With r²SCAN+rVV10, we obtain for initially bare β-Si3N4(10-10), after replacing 3.0 N per nm² by 3 Cl each (1.32 nm² cell) (remark: a rebuilt layer, which a real surface needn't reach; this coverage is unstable against its neighbours, or a lower structure was missed) a mean QTAIM (Bader) atomic charge in the starting surface, surface Si subsequently bonded to 1 added Cl of 3.12 e, a q_Si from Bader analysis, averaged over surface Si with 1 bonded added Cl, after modification of 3.15 e, an average backbond length to N before the modification for surface Si bound to 1 of the added Cl (intact backbonds only) of 1.645 angstrom and a d_bb(Si–N), mean over intact back bonds, after modification, surface Si bonded to 1 added Cl of 1.761 angstrom.

Calculations on the previously adsorbate-free (10-10) face of GaN loaded with 4.1 HCl per square nanometer (0.99 nm² cell) with r²SCAN+rVV10 yield a mean QTAIM (Bader) atomic charge in the starting surface, surface Ga subsequently bonded to 1 added Cl of 1.55 e, a q_Ga from Bader analysis, averaged over surface Ga with 1 bonded added Cl, after modification of 1.68 e, an average backbond length to N before the modification for surface Ga bound to 1 of the added Cl (intact backbonds only) of 1.867 angstrom and a d_bb(Ga–N), mean over intact back bonds, after modification, surface Ga bonded to 1 added Cl of 1.939 angstrom.

Calculations on Si(111), with one H on each top Si atom, after adsorbing 5.2 H per nm² (1.15 nm² cell) with r²SCAN+rVV10 (remark: a rebuilt layer, which a real surface needn't reach) yield a mean QTAIM (Bader) atomic charge in the starting surface, surface Si subsequently bonded to 1 added H of 0.51 e, a q_Si from Bader analysis, averaged over surface Si with 1 bonded added H, after modification of 1.19 e, a mean Si–Si back-bond length before modification, for back bonds that stay intact, surface Si bonded to 1 of the added H of 2.349 angstrom and a final mean length of surviving Si–Si back bonds at surface Si coordinated by 1 added H of 2.338 angstrom.

With r²SCAN+rVV10, we obtain for initially bare Mo(110), after adsorbing 7.2 Br per nm² (0.84 nm² cell) a mean QTAIM (Bader) atomic charge in the starting surface, surface Mo subsequently bonded to 1 added Br of -0.07 e, a q_Mo from Bader analysis, averaged over surface Mo with 1 bonded added Br, after modification of 0.16 e, a mean Mo–Mo back-bond length before modification, for back bonds that stay intact, surface Mo bonded to 1 of the added Br of 2.695 angstrom and a final mean length of surviving Mo–Mo back bonds at surface Mo coordinated by 1 added Br of 2.686 angstrom.

Calculations on hydroxylated β-Ga2O3(010), with 5.8 terminal OH and 5.8 bridging OH per nm², after replacing 2.9 OH per nm² by Br (1.37 nm² cell) with r²SCAN+rVV10 yield a mean QTAIM (Bader) atomic charge in the starting surface, surface Ga subsequently bonded to 1 added Br of 2.00 e, a q_Ga from Bader analysis, averaged over surface Ga with 1 bonded added Br, after modification of 1.88 e, an average backbond length to O before the modification for surface Ga bound to 1 of the added Br (intact backbonds only) of 1.939 angstrom and a d_bb(Ga–O), mean over intact back bonds, after modification, surface Ga bonded to 1 added Br of 1.934 angstrom.

With r²SCAN+rVV10, we obtain for hydroxylated monoclinic HfO2(-111), with 2.3 terminal OH and 2.3 bridging OH per nm², after adsorbing 3.1 HCl per nm² (1.31 nm² cell) (remark: a rebuilt layer, which a real surface needn't reach) a mean QTAIM (Bader) atomic charge in the starting surface, surface O subsequently bonded to 1 added H of -1.28 e, a q_O from Bader analysis, averaged over surface O with 1 bonded added H, after modification of -1.28 e, an average backbond length to Hf before the modification for surface O bound to 1 of the added H (intact backbonds only) of 2.171 angstrom and a d_bb(O–Hf), mean over intact back bonds, after modification, surface O bonded to 1 added H of 2.170 angstrom.

Calculations on OH-bearing a-InGaZnO4 + 6.9 HF(ads)/nm² in a rearranged geometry (1.16 nm² cell) with r²SCAN+rVV10 (remark: a rebuilt layer, which a real surface needn't reach; one patch of a glass that a learned potential made) yield a mean QTAIM (Bader) atomic charge in the starting surface, surface O subsequently bonded to 1 added H of -1.26 e, a q_O from Bader analysis, averaged over surface O with 1 bonded added H, after modification of -1.28 e, a mean length of the intact back bonds to Ga, In, Zn before the modification (surface O bonded to 1 H of the added atoms) of 1.979 Å and a mean length of the intact back bonds to Ga, In, Zn after the modification (surface O bonded to 1 H of the added atoms) of 2.049 Å.

With r²SCAN+rVV10, we obtain for initially bare AlN(10-10), after adsorbing 4.3 HF per nm² (0.93 nm² cell) a mean QTAIM (Bader) atomic charge in the starting surface, surface Al subsequently bonded to 1 added F of 2.43 e, a q_Al from Bader analysis, averaged over surface Al with 1 bonded added F, after modification of 2.54 e, an average backbond length to N before the modification for surface Al bound to 1 of the added F (intact backbonds only) of 1.810 angstrom and a d_bb(Al–N), mean over intact back bonds, after modification, surface Al bonded to 1 added F of 1.884 angstrom.

With r²SCAN+rVV10, we obtain for Br/Ge(100), coverage 9.4 Br nm⁻², adsorbed on the clean p(2×2) buckled-dimer reconstruction (1.28 nm² cell) (remark: a rebuilt layer, which a real surface needn't reach) a mean QTAIM (Bader) atomic charge in the starting surface, surface Ge subsequently bonded to 1 added Br of 0.05 e, a q_Ge from Bader analysis, averaged over surface Ge with 1 bonded added Br, after modification of 0.42 e, a mean Ge–Ge back-bond length before modification, for back bonds that stay intact, surface Ge bonded to 1 of the added Br of 2.495 angstrom and a final mean length of surviving Ge–Ge back bonds at surface Ge coordinated by 1 added Br of 2.497 angstrom.

Calculations on fluorinated α-Al2O3 (0001) surface with 15.3 bridging F/nm², after uptake of 2.9 HF/nm² (1.37 nm² cell) with r²SCAN+rVV10 (remark: a rebuilt layer, which a real surface needn't reach) yield an average Bader atomic charge before the modification, for lifted surface Al bonded to 2 of the added F of 2.62 e, a mean q_Bader(Al) after modification, lifted surface Al bonded to 2 added F atoms of 2.65 e, a mean length of the intact back bonds to F, O before the modification (lifted surface Al bonded to 2 F of the added atoms) of 1.798 Å and a mean length of the intact back bonds to F, O after the modification (lifted surface Al bonded to 2 F of the added atoms) of 1.831 Å.

With r²SCAN+rVV10, we obtain for initially bare rutile TiO2(110), after adsorbing 5.2 HF per nm² (1.15 nm² cell) (remark: a rebuilt layer, which a real surface needn't reach; sensitive to the slab's thickness) a mean QTAIM (Bader) atomic charge in the starting surface, surface Ti subsequently bonded to 1 added F of 2.33 e, a q_Ti from Bader analysis, averaged over surface Ti with 1 bonded added F, after modification of 2.38 e, an average backbond length to O before the modification for surface Ti bound to 1 of the added F (intact backbonds only) of 1.978 angstrom and a d_bb(Ti–O), mean over intact back bonds, after modification, surface Ti bonded to 1 added F of 1.954 angstrom.

With r²SCAN+rVV10, we obtain for diamond(100)(2×1) + 23.7 H/nm², adsorbed on the bare symmetric-dimer surface (1.01 nm² cell) (remark: a rebuilt layer, which a real surface needn't reach; r2SCAN+rVV10's magnetism here may be an artefact) a mean QTAIM (Bader) atomic charge in the starting surface, surface C subsequently bonded to 1 added H of -0.02 e, a q_C from Bader analysis, averaged over surface C with 1 bonded added H, after modification of 0.02 e, a mean C–C back-bond length before modification, for back bonds that stay intact, surface C bonded to 1 of the added H of 1.491 angstrom and a final mean length of surviving C–C back bonds at surface C coordinated by 1 added H of 1.547 angstrom.

With r²SCAN+rVV10, we obtain for 4H-SiC(0001), with one H on each top Si atom, after adsorbing 2.0 HCl per nm² (0.98 nm² cell) (remark: a rebuilt layer, which a real surface needn't reach; on the hexagonally stacked one of this polytype's two terraces) an average Bader atomic charge before the modification, for lifted surface Si bonded to 1 of the added H of 2.87 e and a mean q_Bader(Si) after modification, lifted surface Si bonded to 1 added H atoms of 2.08 e.

Calculations on I adsorbed on clean Cu(100), coverage 7.9 nm⁻² (1.01 nm² cell) with r²SCAN+rVV10 (remark: a rebuilt layer, which a real surface needn't reach) yield an average Bader atomic charge before the modification, for lifted surface Cu bonded to 3 of the added I of -0.02 e, a mean q_Bader(Cu) after modification, lifted surface Cu bonded to 3 added I atoms of 0.27 e, a ⟨d_Cu–Cu⟩ of intact back bonds prior to surface modification (lifted surface Cu bearing 3 added I) of 2.517 angstrom and a Cu–Cu distance following modification, averaged over the intact back bonds of a lifted surface Cu carrying 3 added I of 2.501 angstrom.

Calculations on a rearranged form of amorphous SiO2 with OH, after adsorbing 5.5 HCl per nm² (1.45 nm² cell) with r²SCAN+rVV10 (remark: a rebuilt layer, which a real surface needn't reach; one patch of a glass that a learned potential made) yield a mean QTAIM (Bader) atomic charge in the starting surface, surface Si subsequently bonded to 1 added Cl of 3.35 e, a q_Si from Bader analysis, averaged over surface Si with 1 bonded added Cl, after modification of 3.29 e, an average backbond length to O before the modification for surface Si bound to 1 of the added Cl (intact backbonds only) of 1.633 angstrom and a d_bb(Si–O), mean over intact back bonds, after modification, surface Si bonded to 1 added Cl of 1.615 angstrom.

With r²SCAN+rVV10, we obtain for Br adsorbed on clean Ru(0001), coverage 15.9 nm⁻² (0.76 nm² cell) (remark: a rebuilt layer, which a real surface needn't reach) an average Bader atomic charge before the modification, for lifted surface Ru bonded to 6 of the added Br of -0.06 e and a mean q_Bader(Ru) after modification, lifted surface Ru bonded to 6 added Br atoms of 0.90 e.